First-principles data

CrCsF3 (P3121, #152); r2SCAN meta-GGA; magnetic moment: 0.80 μB/atom